First-principles data

Calculations on Ba2GeO4 (I4/mmm) (on the lattice of Ba2SnO4) with GW (G₀W₀@PBEsol) yield a calculated smallest direct gap of 3.900 eV. With GLLB-SC, we obtain for Mg3 S1 Se2 (Immm, orthorhombic) a calculated smallest direct gap of 4.248 eV. With DFT (r2SCAN), we obtain for Cd1 Li2 S4 Sn1 (I-42m, tetragonal) (+3% equibiaxial strain in (001), other strain components zero) a calculated smallest direct gap of 2.188 eV. In experiments on unstrained Cd1 Li2 S4 Sn1 (orthorhombic, Pmn21), the band gap is 3.26 eV. Calculations on Pt2 S8 Se2 Sn3 (P3m1, trigonal) (-0.5% uniaxial deformation along [11-20]) with DD-r2SCANH yield a calculated smallest direct gap of 2.168 eV.